Computed values

Formula, Space group, Theory, Remark, Mixing energy relative to Ru2Ir2Co5Pt and Ru2Rh2Co5Pt in the C2/m structure [meV atom⁻¹]
monoclinic Ru2IrRhCo5Pt, Cm, r²SCAN, doubtful: it includes the strain energy of another functional's geometry, 0.474